Computed values

| Crystal | Case | Method | Remark | P–N nearest-neighbour bond length for charge 0 [Å] |
|---|---|---|---|---|
| cubic BN | interstitial phosphorus atom (P_{i}) | r²SCAN | this charge state isn't settled | 1.68 |